Simulation summary

## Ir3Ta in Pmmn
HSE06 results
B0: 359 GPa

## GaSe2Te2YZn in C2
PBEsol results
B0: 35 GPa

## Ge5Se7 in C2/m
PET-OMat-S (machine-learned potential) results
remark: doubtful: it relaxed to a cell whose proportions differ from the given one's by over 8%
B0: 21 GPa

## Ga2SeS in Cm
r²SCAN+D3(BJ) results
B0: 27 GPa

## SeTe3Ti in Ama2
HSE06 results
B0: 36 GPa

## GaMgNi in I4mm
PET-OMat-S (machine-learned potential) results
B0: 80 GPa

## BrIKRb in P4/mmm
PBEsol results
B0: 13 GPa

## CuGa2SbSe2 in I-4m2
PET-MAD-S 1.6 (machine-learned potential) results
B0: 57 GPa

## C2Hf4PbSe in P-6m2
PET-OMat-S (machine-learned potential) results
B0: 137 GPa

## Hf3S2Se6Ti in P3m1
MACE-MPA-0+D3(BJ) (machine-learned potential) results
B0: 33 GPa

## MnNb2 in I4/mmm
r2SCAN results
B0: 209 GPa

## FeNb5 in P4/mmm
PET-OMat-S (machine-learned potential) results
B0: 183 GPa

## B1 beryllia
MACE-MPA-0 (machine-learned potential) results
B0: 214 GPa
measured: BeO (bromellite, P63mc): bulk modulus 210 GPa

## Fe2PdB2 in P4/mbm
PBEsol results
B0: 243 GPa

## AuCaMgSi2 in I-4m2
PBEsol results
B0: 80 GPa

## Hf3In2N4 in P-3m1
PET-OMat-S (machine-learned potential) results
B0: 135 GPa

## strontium nitride iodide in R-3m
HSE06 results
B0: 45 GPa

## BrCdCl2Cs in P4/mmm
r2SCAN results
B0: 34 GPa

## NbPt3 in Pm-3m, on the lattice of NbIr3
PBEsol+D3(BJ) results
B0: 382 GPa

## anticotunnite lithium sulphide
PBEsol+D3(BJ) results
B0: 50 GPa
measured: bulk modulus 137 GPa (anti-PbCl2 type)

## ZnZrF6 in P-31c, on the lattice of ZnTiF6
SevenNet-0 (machine-learned potential) results
B0: 43 GPa

## titanium in Fm-3m
EAM (force field) results
B0: 99 GPa
measured: Ti (P63/mmc): bulk modulus 108 GPa (polycrystal, 293 K)

## TaIr2Al5 in I4/mmm, on the lattice of TaCo2Al5
PBEsol results
B0: 251 GPa

## GeIrRu3Si2Zr2 in Amm2
PET-OMat-S (machine-learned potential) results
B0: 203 GPa

## MoPt4 in R-3m
EAM (force field) results
B0: 241 GPa

## AsEuRu in P4/nmm
r²SCAN+D3(BJ) results
B0: 78 GPa

## Mg2CoSn in P63/mmc
PET-OMat-S (machine-learned potential) results
B0: 72 GPa

## VTiAs2 in Pmc21
MACE-MPA-0 (machine-learned potential) results
B0: 76 GPa

## Cr4V3 in R-3
MACE-MPA-0 (machine-learned potential) results
B0: 248 GPa

## TaV2Ni6Zn3 in Cmmm
r2SCAN results
B0: 193 GPa

## CoNb2Zn in P4/mmm
PET-OMat-S (machine-learned potential) results
B0: 143 GPa

## Mg3Pt12W in P4/mmm
SevenNet-l3i5 (machine-learned potential) results
B0: 213 GPa